{"compound": "a single B adatom on Nb(110)", "method": "r²SCAN+rVV10", "remark": "not checked against measurements; one such structure, met by chance", "adsorption energy of the atom from vacuum, after it has incorporated into or reconstructed the surface [eV]": -6.435}
{"compound": "single tungsten adatom on the (111) surface of platinum with quarter-monolayer nitrogen coverage", "method": "r²SCAN+rVV10", "remark": "this method missed its lab check on metal adatoms; the program warned about an electronic state; the added element's arrangement is assumed; one such structure, met by chance", "adsorption energy of the atom from vacuum, after it has incorporated into or reconstructed the surface [eV]": -8.013}
{"compound": "single Nb adatom at a close-packed step of Au(100)", "method": "r²SCAN+rVV10", "remark": "this method missed its lab check on metal adatoms; a lower site may have been missed; one such structure, met by chance", "adsorption energy of the atom from vacuum, after it has incorporated into or reconstructed the surface [eV]": -6.558}
{"compound": "single Pd atom adsorbed on the H-passivated Si(100)-2×1 surface with one H per dimer atom", "method": "r²SCAN+rVV10", "remark": "this method missed its lab check on metal adatoms; one such structure, met by chance", "adsorption energy of the atom from vacuum, after it has incorporated into or reconstructed the surface [eV]": -4.065}
{"compound": "a single Al adatom at a B step (with a triangular microfacet) of Ag(111)", "method": "r²SCAN+rVV10", "remark": "this method missed its lab check on metal adatoms; one such structure, met by chance", "adsorption energy of the atom from vacuum, after it has incorporated into or reconstructed the surface [eV]": -3.825}
{"compound": "single Fe adatom at an A step (with a square microfacet) of Zn(0001)", "method": "r²SCAN+rVV10", "remark": "this method missed its lab check on metal adatoms; probably depends on the cell's size; one such structure, met by chance", "adsorption energy of the atom from vacuum, after it has incorporated into or reconstructed the surface [eV]": -4.027}
{"compound": "single W adatom on the Mo_0.75Pb_0.25 top layer of Mo(110)", "method": "r²SCAN+rVV10", "remark": "this method missed its lab check on metal adatoms; the added element's arrangement is assumed; one such structure, met by chance", "adsorption energy of the atom from vacuum, after it has incorporated into or reconstructed the surface [eV]": -8.380}